{"formula": "COS on trimethylsilylated α-cristobalite SiO2(101) (2.4 OSiMe3 and 2.4 OH per nm²)", "case": "intact molecule, surface coverage 0.61 nm^-2", "xc": "r2SCAN+rVV10", "remark": "one of several forms of this termination; at best metastable, as a reacted form is lower in r2SCAN+rVV10", "deformation energy of the surface [eV]": 0.02, "deformation energy of the adsorbate [eV]": 0.00, "interaction energy of the deformed adsorbate and surface [eV]": -0.36, "nonlocal dispersion term of the adsorption energy [eV]": -0.23, "zero-point energy change on adsorption [eV]": 0.01, "highest harmonic wavenumber of the adsorbate [cm-1]": 2096}
{"formula": "amorphous Al2O3 bearing 7.2 OH per nm², with adsorbed RuO4", "case": "intact molecule, surface coverage 0.90 nm^-2", "xc": "r2SCAN+rVV10", "remark": "one small patch, and a learned potential made the glass; the surface is metastable, as it has a lower form", "deformation energy of the surface [eV]": 0.09, "deformation energy of the adsorbate [eV]": 0.17, "interaction energy of the deformed adsorbate and surface [eV]": -1.17, "nonlocal dispersion term of the adsorption energy [eV]": -0.36, "zero-point energy change on adsorption [eV]": 0.02, "highest harmonic wavenumber of the adsorbate [cm-1]": 970}
{"formula": "N2 adsorbate on Si(111) with a complete Si–H termination layer", "case": "intact molecule, surface coverage 0.87 nm^-2", "xc": "r2SCAN+rVV10", "deformation energy of the surface [eV]": 0.00, "deformation energy of the adsorbate [eV]": 0.00, "interaction energy of the deformed adsorbate and surface [eV]": -0.06, "nonlocal dispersion term of the adsorption energy [eV]": -0.05, "zero-point energy change on adsorption [eV]": 0.01, "highest harmonic wavenumber of the adsorbate [cm-1]": 2426}
{"formula": "C2H2 adsorbed on amorphous HfO2 with 6.7 OH per nm²", "case": "coverage 0.84 per nm², intact", "xc": "r2SCAN+rVV10", "remark": "one small patch, and a learned potential made the glass", "deformation energy of the surface [eV]": 0.06, "deformation energy of the adsorbate [eV]": 0.00, "interaction energy of the deformed adsorbate and surface [eV]": -0.64, "nonlocal dispersion term of the adsorption energy [eV]": -0.22, "zero-point energy change on adsorption [eV]": 0.04, "highest harmonic wavenumber of the adsorbate [cm-1]": 3469}